[rev-vdW-DF2//r2SCAN+rVV10] α-quartz SiO2(10-10) with 7.6 vicinal silanols per nm², reaction O-H* + HfCl4 → O-HfCl3* + HCl (first ligand exchange), slab model with a 1.31 nm² lateral cell (remark: r2SCAN+rVV10 missed its lab check on barriers; a lower path may exist): energy barrier measured from the adsorbed state = 0.71 eV, apparent activation energy (TS relative to the separated reactants) = -0.07 eV, Eb,rev referenced to the adsorbed products = 0.11 eV, overall activation energy, largest rise from any state to a later one, with desorption included = 0.71 eV
[RPBE//r2SCAN+rVV10] Si(110):H, reaction SnH4(g) + H* → SnH3* + H2(g) (exchange with a surface group; the molecule's Sn atom gives one of its own H atoms to the leaving group, and takes the surface's) at a surface Si atom, slab model with a 1.25 nm² lateral cell (remark: not checked against measurements): energy barrier measured from the adsorbed state = 1.91 eV, apparent activation energy (TS relative to the separated reactants) = 2.00 eV, Eb,rev referenced to the adsorbed products = 2.05 eV, overall activation energy, largest rise from any state to a later one, with desorption included = 2.00 eV
[rev-vdW-DF2 on r2SCAN+rVV10 geometries] hydrogenated amorphous silicon (a-Si:H) containing 10% hydrogen (H12Si108 supercell), reaction Si-H + HF → Si-F + H2 of one molecule with one Si-H bond, typical-bond average, N = 3 (remark: barely checked against measurements; a learned potential made the glass; probably about 0.2 eV too low, to judge by coupled cluster on molecules): activation energy relative to the molecule's lowest-energy state next to the bond = 1.29 eV
[RPBE//r2SCAN+rVV10] hydroxylated monoclinic HfO2(001), with 7.6 bridging OH per nm², reaction O-H* + WF6 → O-WF5* + HF (first ligand exchange), simulation box cross-sectional area: 1.06 nm2 (remark: r2SCAN+rVV10 missed its lab check on barriers; a barrierless path may exist; other bonds change too; the saddle may be that of another motion): activation barrier (from an intermediate) = 0.86 eV, ΔE‡ relative to separated reactants = 1.01 eV, reverse barrier (from an intermediate) = 0.81 eV
[r2SCAN+rVV10] bare TiN(100), reaction WCl5 → WCl4* + Cl* at a full inhibitor layer of acetic acid (bound by AcOH → C2H3O2* + ½ H2; 5.6 per nm²), 1.78 nm² cell (remark: not checked against measurements; a higher saddle may lie on the way; the adsorbed precursor is ionized, so this holds only at about one per cell): reaction barrier from the adsorbed state = 2.85 eV
[r2SCAN+rVV10] amorphous Ta2O5 with 4.7 OH per nm², reaction O-H* + Ru(acac)3 → O-Ru(acac)2* + Hacac (Ru(acac)3 = tris(acetylacetonato)ruthenium), 1.27 nm² cell (remark: this method missed its lab check on barriers; crowded by its periodic images; one patch of a glass that a learned potential made; the slab has a lower form): reaction barrier from the adsorbed state = 1.73 eV, apparent barrier (transition state vs. separated reactants) = -0.20 eV
[r2SCAN+rVV10] clean β-Si3N4(10-10) surface, etch step *NH + HBr(g) → Br (on 1 Si) + *NH-H (HBr splitting its H-Br bond; once the site has reacted with 1 HBr), simulation box with 1.32 nm² in-plane area (remark: not checked against measurements; a barrierless path may exist): activation energy Ea with respect to the adsorbed reactant state = 0.06 eV, E(TS) − E(separated reactants) = -0.42 eV
[rev-vdW-DF2//r2SCAN+rVV10] H-Ge(100) surface (2×1, 1 H on each dimer atom), etch step (*Ge)2(*GeH)GeH + CF2(g) → (*Ge)(*GeH)GeH-CF2-*Ge (CF2 inserting into the Ge-Ge back bond), simulation box with 1.28 nm² in-plane area (remark: r2SCAN+rVV10 missed its lab check on barriers): activation energy Ea with respect to the adsorbed reactant state = 0.35 eV, E(TS) − E(separated reactants) = 0.17 eV, ΔE‡_rev = 1.52 eV, effective activation energy Ea,eff (greatest rise from any state to any later state) = 0.35 eV
[rev-vdW-DF2//r2SCAN+rVV10] clean Ru(0001), reaction SiMe3(NEt2) → C7H18NSi* + H* (by C-H scission; SiMe3(NEt2) = (diethylamino)trimethylsilane), 1.01 nm² of surface per supercell (remark: r2SCAN+rVV10 missed its lab check on barriers): reaction barrier from the adsorbed state = 0.41 eV, apparent barrier (transition state vs. separated reactants) = -0.56 eV
[r2SCAN+rVV10] otherwise pristine Si(001)-2×1 surface except for one Ge atom located just underneath the site, reaction Cl* + H* → HCl(g) (recombinative desorption) at neighbouring atoms of two dimers in one row (Si-Cl and Si-H), slab model with a 2.36 nm² lateral cell (remark: this method missed its lab check on barriers; no saddle was found): barrier height = 2.82 eV
[r2SCAN+rVV10] clean Mo(110), reaction benzaldehyde → C7H5O* + H* (by C-H scission), 1.12 nm² of surface per supercell (remark: this method missed its lab check on barriers): reaction barrier from the adsorbed state = 0.72 eV, apparent barrier (transition state vs. separated reactants) = -3.97 eV
[RPBE//r2SCAN+rVV10] Si(001)-(2×1) with H on the surrounding sites and one subsurface C atom right under the reaction site, reaction Si2H6(g) → SiH3* + SiH3* (dissociative adsorption) at the two atoms of one dimer (bare Si and bare Si), slab model with a 2.36 nm² lateral cell (remark: r2SCAN+rVV10 missed its lab check on barriers; a lower path may exist): energy barrier measured from the adsorbed state = 0.53 eV, apparent activation energy (TS relative to the separated reactants) = 0.68 eV, backward reaction barrier = 2.47 eV, ΔE‡_overall, largest rise from any state to a subsequent one = 0.68 eV
[r2SCAN on r2SCAN+rVV10 geometries] amorphous Hf2Si2O5N2 network, reaction Hf-O + H2O → Hf-OH + H-O of one molecule with one Hf-O bond, attack on Hf (linked to 4 O, 2 N) with O leaving (linked to 1 Si, 2 Hf, at 97° and 100° to the breaking bond), for one representative linkage of 2.11 Å (remark: barely checked against measurements; a learned potential made the glass; other bonds change too; probably about 0.2 eV too low, to judge by coupled cluster on molecules; the search is unsure in glasses with a metal; includes the molecule's move from another atom, where it may react more easily; the attacked bond doesn't fully break; a higher saddle may lie on the way): activation energy relative to the molecule's lowest-energy state next to the bond = 1.78 eV
[r2SCAN+rVV10] wurtzite ZnO(0001) with a bridging hydroxyl coverage of 5.6 OH/nm², reaction O-H* + O-GaEt2* → (O)2GaEt* + C2H6 (later ligand exchange; following O-H* + GaEt3 → O-GaEt2* + C2H6; the grafted Ga is bonded to one O and one OH of the surface), slab model with a 1.08 nm² lateral cell (remark: this method missed its lab check on barriers; may be largely strain; the polar slab has an unscreened field): barrier height = 1.32 eV, Eb,rev referenced to the adsorbed products = 0.90 eV
[ωB97M-V//r2SCAN+rVV10] clean anatase TiO2(101), etch step *Ti + *OH + HCl(g) → *Ti-Cl + H2O(g) (HCl turning OH into H2O; once the site has reacted with 1 HCl), periodic surface cell, 1.16 nm² in area (remark: not checked against measurements; the barrier may be largely the molecule's release from another site): energy barrier from the adsorbed state = 0.63 eV, energy of the transition state relative to the isolated reactants = -0.01 eV, reverse barrier height referenced to the adsorbed products = 0.60 eV, overall energy barrier, desorption included (largest energy rise from any state to any later state) = 0.73 eV
[r2SCAN+rVV10] H-precovered GaN(0001), reaction site excepted, reaction C2H5* + H* → C2H6(g) (recombinative desorption) at two neighbouring top atoms (Ga-C2H5 and Ga-H), θ(H) = 3/4, in-plane cell area 1.05 nm² (remark: this method missed its lab check on barriers): barrier height = 2.48 eV, Eb,rev referenced to the adsorbed products = 0.52 eV
[rev-vdW-DF2//r2SCAN+rVV10] bare W(110), reaction Hf(NMe2)4 → C8H23HfN4* + H* (by C-H scission; Hf(NMe2)4 = tetrakis(dimethylamido)hafnium) at a full inhibitor layer of (diethylamino)trimethylsilane (bound by SiMe3(NEt2) → SiC7H18N* + ½ H2; 2.0 per nm²), 1.48 nm² cell (remark: not checked against measurements; an unconfirmed saddle; its electronic state is in doubt; the inhibitors move aside, over an unknown barrier): reaction barrier from the adsorbed state = 1.53 eV
[r2SCAN on r2SCAN+rVV10 geometries] hydrogenated amorphous SiCN with 39 atomic percent hydrogen (simulated as Si36N22C28H54), reaction Si-N + H2O → Si-OH + H-N of one molecule with one Si-N bond, for the bond that gave the lowest TS in the search (remark: barely checked against measurements; the glass is a bond-switching model; probably about 0.2 eV too low, to judge by coupled cluster on molecules): activation energy relative to the molecule's lowest-energy state next to the bond = 0.82 eV
[RPBE//r2SCAN+rVV10] InN(10-10) surface without adsorbates, reaction Ga (adatom) + In (top layer) → Ga (top layer) + In (adatom) (an adatom's exchange into the top layer), slab model with a 1.61 nm² lateral cell (remark: not checked against measurements): barrier height = 1.16 eV, backward reaction barrier = 2.20 eV
[r2SCAN on r2SCAN+rVV10 geometries] Si28B24N54C8H10 model of amorphous SiBCN with 8 at.% hydrogen, reaction Si-N + H2O → Si-OH + H-N of one molecule with one Si-N bond, attack on Si (linked to 3 N, 1 C) with N leaving (linked to 1 B, 2 Si, at 108° and 117° to the breaking bond), for one representative linkage of 1.72 Å (remark: barely checked against measurements; the glass is a bond-switching model; other bonds change too; this glass's gap and easiest reactions may be those of defects; probably about 0.2 eV too low, to judge by coupled cluster on molecules; includes the molecule's move from another atom, where it may react more easily; the attacked bond doesn't fully break): activation energy relative to the molecule's lowest-energy state next to the bond = 1.37 eV
[optB88-vdW//r2SCAN+rVV10] amorphous Al2O3 surface with an OH density of 7.2 nm⁻², reaction Mo(C6H6)2 → Mo(C6H6)* + C6H6 at a full inhibitor layer of aniline (bound by aniline + OH* → C6H6N* + H2O; 4.5 per nm²), less one molecule per cell,, 1.11 nm² of surface per supercell (remark: not checked against measurements; from a constrained structure, not a true saddle; one patch of a glass that a learned potential made; the constraint may raise the top; the slab has a lower form): reaction barrier from the adsorbed state = 4.99 eV
[RPBE//r2SCAN+rVV10] (10-10)-oriented AlN functionalized with a single NH2 at every surface Al site and a single H at every surface N site, reaction N-AlMeCl* + H → N-AlCl(CH2)* + H2 (hydrogen abstraction by a radical; following N-H* + AlMe2Cl → N-AlMeCl* + CH4; the grafted Al is bonded to one N and one NH2 of the surface), simulation box cross-sectional area: 0.93 nm2 (remark: not checked against measurements): reaction barrier with respect to the adsorbed initial state = 0.11 eV, ΔE‡ relative to separated reactants = 0.21 eV, reverse activation barrier Ea,r with respect to the adsorbed products = 0.45 eV, overall activation energy (maximum energy increase from any state to any later state, including desorption) = 0.21 eV